Q: What does PET-OMat-S (machine-learned potential) give for triclinic Zr6RuS [P-1]?
A: The volume is 21.2 Å³/atom.